## Rb3TlBe2F8 (P-3m1, no. 164)
r²SCAN results
mean Rb Bader volume: 26.7 Å^3
mean Tl Bader volume: 28.8 Å^3
mean Be Bader volume: 1.3 Å^3
mean F Bader volume: 16.9 Å^3